Calculated properties

short-circuited CoAl(110)/Hf₀.₅Zr₀.₅O₂(001)/CoAl(110) capacitor with a ferroelectric Pca2_1 film, 8 cation planes thick, ordered alloy, CsCl-type CoAl strained to fit the film, abrupt single-domain model, polarization counted from cubic fluorite, polarized from bottom to top, with one O vacancy in the outermost layer at the top interface, one per 79 Å², neutral cell, planes counted from the interface that the polarization points away from
functional: r2SCAN+rVV10
remark: not checked against measurements; the electrode is strained by up to 6.9%; the defect may be spread over several sites
out-of-plane polar cation-anion offset in cation plane 2: 0.32 Å
out-of-plane polar cation-anion offset in cation plane 3: 0.33 Å
out-of-plane polar cation-anion offset in cation plane 4: 0.33 Å
out-of-plane polar cation-anion offset in cation plane 5: 0.34 Å
out-of-plane polar cation-anion offset in cation plane 6: 0.34 Å
out-of-plane polar cation-anion offset in cation plane 7: 0.34 Å

Mo/o-Hf₀.₅Zr₀.₅O₂/Mo stack in short circuit ((001)-oriented Pca2_1 film, (110)-oriented metal), 8 cation planes thick, ordered alloy, bcc Mo strained to fit the film, abrupt single-domain model, polarization counted from cubic fluorite, polarized from bottom to top, with one added O atom in the bottom electrode, one per 79 Å², neutral cell, planes counted from the interface that the polarization points away from
functional: r2SCAN+rVV10
remark: not checked against measurements
out-of-plane polar cation-anion offset in cation plane 2: 0.31 Å
out-of-plane polar cation-anion offset in cation plane 3: 0.29 Å
out-of-plane polar cation-anion offset in cation plane 4: 0.29 Å
out-of-plane polar cation-anion offset in cation plane 5: 0.30 Å
out-of-plane polar cation-anion offset in cation plane 6: 0.30 Å
out-of-plane polar cation-anion offset in cation plane 7: 0.29 Å

shorted capacitor of polar (Pca21) ZrO2 (001) on Ti-ended TiN(111) and under Mo(110), 8 cation planes thick, rock-salt TiN and bcc Mo strained to fit the film, abrupt single-domain model, polarization counted from cubic fluorite, polarized toward the top interface, planes counted from the interface that the polarization points away from
functional: r2SCAN+rVV10
remark: not checked against measurements
out-of-plane polar cation-anion offset in cation plane 2: 0.30 Å
out-of-plane polar cation-anion offset in cation plane 3: 0.31 Å
out-of-plane polar cation-anion offset in cation plane 4: 0.31 Å
out-of-plane polar cation-anion offset in cation plane 5: 0.32 Å
out-of-plane polar cation-anion offset in cation plane 6: 0.32 Å
out-of-plane polar cation-anion offset in cation plane 7: 0.32 Å

a shorted capacitor of polar (Pca21) HfO2 (001) between Ti-ended TiN(111) electrodes, 8 cation planes thick, rock-salt TiN strained to fit the film, abrupt single-domain model, polarization counted from cubic fluorite, with 1/2 O removed for each outermost cation at its top interface, polarized away from the top interface, planes counted from the interface that the polarization points away from
functional: r2SCAN+rVV10
remark: not checked against measurements
out-of-plane polar cation-anion offset in cation plane 2: 0.27 Å
out-of-plane polar cation-anion offset in cation plane 3: 0.28 Å
out-of-plane polar cation-anion offset in cation plane 4: 0.29 Å
out-of-plane polar cation-anion offset in cation plane 5: 0.29 Å
out-of-plane polar cation-anion offset in cation plane 6: 0.29 Å
out-of-plane polar cation-anion offset in cation plane 7: 0.29 Å

short-circuited IrAl(110)/HfO₂(001)/IrAl(110) capacitor with a ferroelectric Pca2_1 film, 8 cation planes thick, CsCl-type IrAl strained to fit the film, abrupt single-domain model, polarization counted from cubic fluorite, polarized from bottom to top, with one O moved from the film's outermost layer into the electrode at the top interface, one per 79 Å², neutral cell, planes counted from the interface that the polarization points away from
functional: r2SCAN+rVV10
remark: not checked against measurements
out-of-plane polar cation-anion offset in cation plane 2: 0.27 Å
out-of-plane polar cation-anion offset in cation plane 3: 0.29 Å
out-of-plane polar cation-anion offset in cation plane 4: 0.29 Å
out-of-plane polar cation-anion offset in cation plane 5: 0.30 Å
out-of-plane polar cation-anion offset in cation plane 6: 0.30 Å
out-of-plane polar cation-anion offset in cation plane 7: 0.31 Å

W/o-ZrO₂/W stack in short circuit ((001)-oriented Pca2_1 film, (110)-oriented metal), 8 cation planes thick, bcc W strained to fit the film, abrupt single-domain model, polarization counted from cubic fluorite, with 1/2 O removed for each outermost cation at its top interface, polarized toward the top interface, planes counted from the interface that the polarization points away from
functional: r2SCAN+rVV10
remark: not checked against measurements
out-of-plane polar cation-anion offset in cation plane 2: 0.26 Å
out-of-plane polar cation-anion offset in cation plane 3: 0.27 Å
out-of-plane polar cation-anion offset in cation plane 4: 0.28 Å
out-of-plane polar cation-anion offset in cation plane 5: 0.28 Å
out-of-plane polar cation-anion offset in cation plane 6: 0.28 Å
out-of-plane polar cation-anion offset in cation plane 7: 0.28 Å

ferroelectric Pca2_1 Hf₀.₅Zr₀.₅O₂(001) film sandwiched between Ti-terminated TiN(111) electrodes under short-circuit conditions, 8 cation planes thick, ordered alloy, rock-salt TiN strained to fit the film, abrupt single-domain model, polarization counted from cubic fluorite, polarized from bottom to top, with one added H atom between cation planes 2 and 3 from the bottom, one per 79 Å², neutral cell, planes counted from the interface that the polarization points away from
functional: r2SCAN+rVV10
remark: not checked against measurements; the defect may be spread over several sites; the film became distorted at an interface
out-of-plane polar cation-anion offset in cation plane 2: 0.45 Å
out-of-plane polar cation-anion offset in cation plane 3: 0.37 Å
out-of-plane polar cation-anion offset in cation plane 4: 0.29 Å
out-of-plane polar cation-anion offset in cation plane 5: 0.28 Å
out-of-plane polar cation-anion offset in cation plane 6: 0.28 Å
out-of-plane polar cation-anion offset in cation plane 7: 0.19 Å

W/o-Hf₀.₅Zr₀.₅O₂/W stack in short circuit ((001)-oriented Pca2_1 film, (110)-oriented metal), 8-cation-layer film, cation-ordered, strained bcc W electrodes matching the film, abrupt single domain, cubic fluorite taken as zero polarization, P pointing from bottom interface to top, one H added between cation planes 1 and 2 from the bottom, 1 per 79 Å², charge-neutral cell, counting starts at the interface P points away from
functional: r2SCAN+rVV10
remark: not checked against measurements
out-of-plane polar cation-anion offset in cation plane 2: 0.31 Å
out-of-plane polar cation-anion offset in cation plane 3: 0.32 Å
out-of-plane polar cation-anion offset in cation plane 4: 0.32 Å
out-of-plane polar cation-anion offset in cation plane 5: 0.32 Å
out-of-plane polar cation-anion offset in cation plane 6: 0.33 Å
out-of-plane polar cation-anion offset in cation plane 7: 0.33 Å